## Fr2RbBiH2F4 (space group I4/mmm)
GGA-PBEsol results
mean electron effective mass: 0.80 electron masses